First-principles data

Calculations on the neutral point defect V$_{\mathrm{O}}$ (next to 2 H) in kieserite-type H$_{2}$NiSeO$_{5}$ (36-atom simulation cell, with respect to the elemental phases) with WC (remark: doubtful: it includes the strain energy of another functional's geometry) yield a formation energy of 4.2 eV.

Calculations on the neutral point defect V$_{\mathrm{O}}$ (site 1 of 3) in La$_{2}$MnNiO$_{6}$ in #14 (40-atom simulation cell, with respect to the elemental phases) with DFT-HSE06 yield a formation energy of 3.7 eV.

Calculations on the neutral point defect Rh$_{\mathrm{Mo}}$ in Mo$_{2}$RhPt in #123 (32-atom simulation cell, with respect to the elemental phases) with DFT-PBEsol yield a formation energy of 0.3 eV.

With DFT-PBEsol, we obtain for the neutral point defect V$_{\mathrm{Al}}$ (next to 5 Al, 4 Co and 4 Pt) in Co$_{2}$PtNi$_{2}$Al$_{5}$ in #99 (40-atom simulation cell, with respect to the elemental phases) a formation energy of 2.3 eV.

With PET-OMat-S (machine-learned potential), we obtain for a neutral Ni vacancy in IrPdNi2Si2 in P4mm (24-atom cell, from the pure elements) a formation energy of 1.3 eV.

With DFT-r2SCAN, we obtain for the neutral point defect Sb$_{\mathrm{Se}}$ (site 1 of 2) in La$_{4}$SnSbSe$_{2}$ in #10 (32-atom simulation cell, with respect to the elemental phases) a formation energy of 1.7 eV.

With DFT-r2SCAN, we obtain for the neutral point defect V$_{\mathrm{O}}$ (next to 2 Al) in barium aluminum niobate in #123 (40-atom simulation cell, with respect to the elemental phases) a formation energy of 4.7 eV.

Calculations on the neutral point defect V$_{\mathrm{Ni}}$ (4-fold site) in PdNi$_{5}$Se$_{8}$ in #119 (28-atom simulation cell, with respect to the elemental phases) with rVV10 (remark: doubtful: it includes the strain energy of another functional's geometry) yield a formation energy of 0.7 eV.

Calculations on the neutral point defect Te$_{\mathrm{Ti}}$ (next to 6 Se) in ZrTiSe$_{3}$Te in #6 (24-atom simulation cell, with respect to the elemental phases) with HSE06+D3(BJ) (remark: doubtful: it includes the strain energy of another functional's geometry) yield a formation energy of 3.8 eV.

Calculations on the neutral point defect Al$_{\mathrm{Sc}}$ in ScCoAl$_{5}$ in #123 (28-atom simulation cell, with respect to the elemental phases) with DFT-HSE06 (remark: doubtful: it includes the strain energy of another functional's geometry) yield a formation energy of 3.2 eV.

Calculations on the neutral point defect V$_{\mathrm{Zr}}$ (14-fold site) in Zr$_{6}$PdBi$_{2}$ in #157 (27-atom simulation cell, with respect to the elemental phases) with BEEF-vdW (remark: doubtful: it includes the strain energy of another functional's geometry) yield a formation energy of 2.1 eV.

Calculations on the neutral point defect Mg$_{\mathrm{Zn}}$ in ordered Mg$_{0.5}$Zn$_{0.5}$Rh in #123 (32-atom simulation cell, with respect to the elemental phases) with r²SCAN+SOC yield a formation energy of 0.0 eV.

Calculations on the neutral point defect Zn$_{\mathrm{Sr}}$ in SrZn$_{2}$InGa in #107 (25-atom simulation cell, with respect to the elemental phases) with PET-OMAD-S (machine-learned potential) yield a formation energy of 2.9 eV.

With DFT-PBEsol, we obtain for a neutral P-on-As antisite in Al6P3AsSb2 in P3m1 (48-atom cell, from the pure elements) a formation energy of -0.2 eV.

Calculations on a neutral La vacancy in MgLaPtGe2 in I-4m2 (25-atom cell, from the pure elements) with DFT-r2SCAN yield a formation energy of 4.5 eV.

With vdW-DF2, we obtain for the neutral point defect V$_{\mathrm{Co}}$ in Rb$_{2}$Co$_{2}$NiS$_{4}$ in #69 (36-atom simulation cell, with respect to the elemental phases) (remark: doubtful: it includes the strain energy of another functional's geometry) a formation energy of 1.0 eV.

Calculations on the neutral point defect Al$_{\mathrm{Sc}}$ (site 1 of 3) in ordered Sc$_{0.5}$Al$_{0.5}$N in #99 (48-atom simulation cell, with respect to the elemental phases) with DFT-HSE06 (remark: doubtful: it includes the strain energy of another functional's geometry) yield a formation energy of 1.2 eV.

Calculations on a neutral Ta-on-Ir antisite (next to 12 Ir) in TaIr7 in Fm-3m (32-atom cell, Ta-rich) with DFT-PBEsol (remark: doubtful) yield a formation energy of -2.8 eV.

Calculations on the neutral point defect Sc$_{\mathrm{Pd}}$ (10-fold site) in ScPd$_{5}$Sb in #123 (28-atom simulation cell, with respect to the elemental phases) with DFT-PBEsol yield a formation energy of 0.4 eV.

Calculations on the neutral point defect V$_{\mathrm{Ga}}$ in In$_{2}$GaTe$_{2}$Se in #107 (30-atom simulation cell, with respect to the elemental phases) with DFT-HSE06 (remark: doubtful: it includes the strain energy of another functional's geometry) yield a formation energy of 0.0 eV.

With PET-OMAD-S (machine-learned potential), we obtain for a neutral Ir vacancy (11-fold site) in ZrIr in P21/m (32-atom cell, Ir-rich) a formation energy of 2.4 eV.

With DFT-PBEsol, we obtain for the neutral point defect Ta$_{\mathrm{Al}}$ in TaFe$_{2}$Al in #123 (32-atom simulation cell, with respect to the elemental phases) (remark: doubtful) a formation energy of 1.0 eV.

With MACE-MPA-0 (machine-learned potential), we obtain for the neutral point defect Ba$_{\mathrm{i}}$ in BaGaAl in #156 (54-atom simulation cell, with respect to the elemental phases) a formation energy of 2.0 eV.

Calculations on a neutral Au vacancy in MgScAu2 in P63/mmc (32-atom cell, from the pure elements) with DFT-PBEsol yield a formation energy of 1.7 eV.

With DFT (LDA), we obtain for a neutral F vacancy in BSF in P21/m (24-atom cell, from the pure elements) (remark: doubtful: it includes the strain energy of another functional's geometry) a formation energy of 6.2 eV.

With PET-OMAD-S (machine-learned potential), we obtain for the neutral point defect Vac$_{\mathrm{V}}$ in Ti$_{3}$VC$_{2}$N$_{2}$ in #123 (32-atom simulation cell, with respect to the elemental phases) a formation energy of 4.8 eV.

With vdW-DF-C09, we obtain for the neutral point defect V$_{\mathrm{Cs}}$ in Cs$_{2}$ZrCl$_{4}$Br$_{2}$ in #12 (36-atom simulation cell, with respect to the elemental phases) (remark: doubtful: it includes the strain energy of another functional's geometry) a formation energy of 6.1 eV.

With rev-vdW-DF2, we obtain for the neutral point defect Ge$_{\mathrm{Se}}$ (site 1 of 7) in Sn$_{2}$Ge$_{2}$SSe$_{7}$ in #156 (36-atom simulation cell, with respect to the elemental phases) (remark: doubtful: a label or description may not fit the structure that was computed) a formation energy of 0.1 eV.

With DFT-HSE06, we obtain for the neutral point defect V$_{\mathrm{Ca}}$ (13-fold site) in Ca$_{6}$ZnAl in #12 (32-atom simulation cell, with respect to the elemental phases) (remark: doubtful: it includes the strain energy of another functional's geometry) a formation energy of 1.8 eV.

Calculations on the neutral point defect S$_{\mathrm{Te}}$ (site 1 of 3) in Cd$_{6}$STe$_{5}$ in #21 (24-atom simulation cell, with respect to the elemental phases) with SCAN (remark: doubtful: it includes the strain energy of another functional's geometry) yield a formation energy of -0.3 eV.

Calculations on a neutral Ag vacancy (site 3 of 4) in Ag2In in P-6m2 (48-atom cell, Ag-rich) with DFT-r2SCAN yield a formation energy of 1.0 eV.

With DFT-r2SCAN, we obtain for a neutral Ga-on-As antisite (site 1 of 2) in Ga7P2As2Sb3 in Cm (42-atom cell, from the pure elements) (remark: doubtful) a formation energy of 1.9 eV.